Formula; Theory; Minimum adsorbate–surface C–Al distance [Å]; Longest C–H bond in the adsorbed species [Å]; Longest C-C bond length in the adsorbate [Å]
CH2CHCHCH adsorbed on the Al-terminated θ-CuAl2(001) surface; rev-vdW-DF2; 2.03; 1.11; 1.51